First-principles data

| Compound | Symmetry | Functional | Particle elongation (Gibbs–Wulff construction) | Equilibrium morphology flatness | Proportion of the equilibrium particle surface occupied by the dominant facet type [%] | Wulff-averaged surface energy [J/m²] | ΔEf (5 nm particle) [eV atom⁻¹] | Wadell sphericity of the Wulff polyhedron |
|---|---|---|---|---|---|---|---|---|
| hexagonal Zr2Se | P6_3/mmc, no. 194 | DFT (r2SCAN) | 1 | 1.09 | 23 | 1.491 | -0.761 | 0.96 |